Simulation summary

crystal; space group; functional; atomic volume [Å^3/atom]
YTlSSe; P63mc; r2SCAN; 27.7